Computed values

Calculations on the interface of Si₀.₇₈₁₂₅Ge₀.₂₁₈₇₅ with Si₀.₅Ge₀.₅ grown on Si₀.₅Ge₀.₅(001) with HSE06+SOC yield a conduction band offset E_c(Si₀.₅Ge₀.₅) − E_c(Si₀.₇₈₁₂₅Ge₀.₂₁₈₇₅) of 0.259 eV, a valence band offset E_v(Si₀.₇₈₁₂₅Ge₀.₂₁₈₇₅) − E_v(Si₀.₅Ge₀.₅) of -0.161 eV, a calculated E_g(Si₀.₇₈₁₂₅Ge₀.₂₁₈₇₅) of 0.870 eV and a calculated E_g(Si₀.₅Ge₀.₅) of 0.968 eV.
Calculations on the interface of In₀.₇₅Ga₀.₂₅As with GaAs₀.₀₆₂₅Sb₀.₉₃₇₅ grown on AlAs₀.₂₅Sb₀.₇₅(001) with HSE06+SOC yield a conduction band offset E_c(GaAs₀.₀₆₂₅Sb₀.₉₃₇₅) − E_c(In₀.₇₅Ga₀.₂₅As) of 0.835 eV, a valence band offset E_v(In₀.₇₅Ga₀.₂₅As) − E_v(GaAs₀.₀₆₂₅Sb₀.₉₃₇₅) of -0.563 eV, a calculated E_g(In₀.₇₅Ga₀.₂₅As) of 0.319 eV and a calculated E_g(GaAs₀.₀₆₂₅Sb₀.₉₃₇₅) of 0.592 eV.
Calculations on the interface of Zn₀.₅₆₂₅Cd₀.₄₃₇₅Se with Cd₀.₁₈₇₅Mg₀.₈₁₂₅S₀.₇₅Se₀.₂₅ grown on Zn₀.₇₅Cd₀.₂₅Se(001) with HSE06+SOC yield a conduction band offset E_c(Cd₀.₁₈₇₅Mg₀.₈₁₂₅S₀.₇₅Se₀.₂₅) − E_c(Zn₀.₅₆₂₅Cd₀.₄₃₇₅Se) of 0.662 eV, a valence band offset E_v(Zn₀.₅₆₂₅Cd₀.₄₃₇₅Se) − E_v(Cd₀.₁₈₇₅Mg₀.₈₁₂₅S₀.₇₅Se₀.₂₅) of 1.06 eV, a calculated E_g(Zn₀.₅₆₂₅Cd₀.₄₃₇₅Se) of 1.79 eV and a calculated E_g(Cd₀.₁₈₇₅Mg₀.₈₁₂₅S₀.₇₅Se₀.₂₅) of 3.51 eV.
With HSE06+SOC, we obtain for the interface of In₀.₅₆₂₅Ga₀.₄₃₇₅As with In₀.₁₂₅Al₀.₁₈₇₅Ga₀.₆₈₇₅As₀.₄₃₇₅Sb₀.₅₆₂₅ grown on InP(001) a conduction band offset E_c(In₀.₁₂₅Al₀.₁₈₇₅Ga₀.₆₈₇₅As₀.₄₃₇₅Sb₀.₅₆₂₅) − E_c(In₀.₅₆₂₅Ga₀.₄₃₇₅As) of 0.647 eV, a valence band offset E_v(In₀.₅₆₂₅Ga₀.₄₃₇₅As) − E_v(In₀.₁₂₅Al₀.₁₈₇₅Ga₀.₆₈₇₅As₀.₄₃₇₅Sb₀.₅₆₂₅) of -0.401 eV, a calculated E_g(In₀.₅₆₂₅Ga₀.₄₃₇₅As) of 0.601 eV and a calculated E_g(In₀.₁₂₅Al₀.₁₈₇₅Ga₀.₆₈₇₅As₀.₄₃₇₅Sb₀.₅₆₂₅) of 0.846 eV.
Calculations on the interface of In₀.₇₅Al₀.₁₈₇₅Ga₀.₀₆₂₅As with AlAs₀.₂₅Sb₀.₇₅ grown on In₀.₈₇₅Al₀.₁₂₅As(001) with HSE06+SOC yield a conduction band offset E_c(AlAs₀.₂₅Sb₀.₇₅) − E_c(In₀.₇₅Al₀.₁₈₇₅Ga₀.₀₆₂₅As) of 1.00 eV, a valence band offset E_v(In₀.₇₅Al₀.₁₈₇₅Ga₀.₀₆₂₅As) − E_v(AlAs₀.₂₅Sb₀.₇₅) of -0.179 eV, a calculated E_g(In₀.₇₅Al₀.₁₈₇₅Ga₀.₀₆₂₅As) of 0.651 eV and a calculated E_g(AlAs₀.₂₅Sb₀.₇₅) of 1.47 eV.
With HSE06+SOC, we obtain for the interface of GaSb with In₀.₀₆₂₅Al₀.₉₃₇₅As grown on In₀.₅₄Al₀.₄₆As(110) a conduction band offset E_c(In₀.₀₆₂₅Al₀.₉₃₇₅As) − E_c(GaSb) of 0.0786 eV, a valence band offset E_v(GaSb) − E_v(In₀.₀₆₂₅Al₀.₉₃₇₅As) of 1.30 eV, a calculated E_g(GaSb) of 0.404 eV and a calculated E_g(In₀.₀₆₂₅Al₀.₉₃₇₅As) of 1.78 eV.
With a dielectric-dependent hybrid+SOC, we obtain for BaSnO3/AgNbO3 on PrScO3(001) (remark: this method failed a lab check: barrier for electrons) a conduction band offset E_c(AgNbO₃) − E_c(BaSnO₃) of -0.0630 eV.
With HSE06+SOC, we obtain for the interface of In₀.₅Ga₀.₅As with Al₀.₇₅Ga₀.₂₅As₀.₂₅Sb₀.₇₅ grown on InP(001) a conduction band offset E_c(Al₀.₇₅Ga₀.₂₅As₀.₂₅Sb₀.₇₅) − E_c(In₀.₅Ga₀.₅As) of 0.897 eV, a valence band offset E_v(In₀.₅Ga₀.₅As) − E_v(Al₀.₇₅Ga₀.₂₅As₀.₂₅Sb₀.₇₅) of -0.312 eV, a calculated E_g(In₀.₅Ga₀.₅As) of 0.652 eV and a calculated E_g(Al₀.₇₅Ga₀.₂₅As₀.₂₅Sb₀.₇₅) of 1.24 eV.
Calculations on the interface of GaSb with In₀.₆₈₇₅Al₀.₃₁₂₅As₀.₇₅Sb₀.₂₅ grown on In₀.₇₅Al₀.₂₅As(001) with HSE06+SOC yield a conduction band offset E_c(In₀.₆₈₇₅Al₀.₃₁₂₅As₀.₇₅Sb₀.₂₅) − E_c(GaSb) of -0.548 eV, a valence band offset E_v(GaSb) − E_v(In₀.₆₈₇₅Al₀.₃₁₂₅As₀.₇₅Sb₀.₂₅) of 0.541 eV, a calculated E_g(GaSb) of 0.687 eV and a calculated E_g(In₀.₆₈₇₅Al₀.₃₁₂₅As₀.₇₅Sb₀.₂₅) of 0.681 eV.
Calculations on the interface of In₀.₇₅Ga₀.₂₅As with AlAs₀.₃₇₅Sb₀.₆₂₅ grown on In₀.₇₅Al₀.₂₅As(001) with HSE06+SOC yield a conduction band offset E_c(AlAs₀.₃₇₅Sb₀.₆₂₅) − E_c(In₀.₇₅Ga₀.₂₅As) of 1.11 eV, a valence band offset E_v(In₀.₇₅Ga₀.₂₅As) − E_v(AlAs₀.₃₇₅Sb₀.₆₂₅) of -0.0448 eV, a calculated E_g(In₀.₇₅Ga₀.₂₅As) of 0.415 eV and a calculated E_g(AlAs₀.₃₇₅Sb₀.₆₂₅) of 1.48 eV.
Calculations on the interface of Zn₀.₃₇₅Cd₀.₆₂₅Se with Zn₀.₅₆₂₅Cd₀.₄₃₇₅S₀.₄₃₇₅Se₀.₅₆₂₅ grown on InP(001) with HSE06+SOC yield a conduction band offset E_c(Zn₀.₅₆₂₅Cd₀.₄₃₇₅S₀.₄₃₇₅Se₀.₅₆₂₅) − E_c(Zn₀.₃₇₅Cd₀.₆₂₅Se) of 0.202 eV, a valence band offset E_v(Zn₀.₃₇₅Cd₀.₆₂₅Se) − E_v(Zn₀.₅₆₂₅Cd₀.₄₃₇₅S₀.₄₃₇₅Se₀.₅₆₂₅) of 0.148 eV, a calculated E_g(Zn₀.₃₇₅Cd₀.₆₂₅Se) of 1.62 eV and a calculated E_g(Zn₀.₅₆₂₅Cd₀.₄₃₇₅S₀.₄₃₇₅Se₀.₅₆₂₅) of 1.97 eV.
With HSE06+SOC, we obtain for the interface of In₀.₁₂₅Ga₀.₈₇₅As with In₀.₀₆₂₅Al₀.₉₃₇₅As grown on In₀.₁₂₅Ga₀.₈₇₅As(001) a conduction band offset E_c(In₀.₀₆₂₅Al₀.₉₃₇₅As) − E_c(In₀.₁₂₅Ga₀.₈₇₅As) of 0.382 eV, a valence band offset E_v(In₀.₁₂₅Ga₀.₈₇₅As) − E_v(In₀.₀₆₂₅Al₀.₉₃₇₅As) of 0.521 eV, a calculated E_g(In₀.₁₂₅Ga₀.₈₇₅As) of 1.05 eV and a calculated E_g(In₀.₀₆₂₅Al₀.₉₃₇₅As) of 1.95 eV.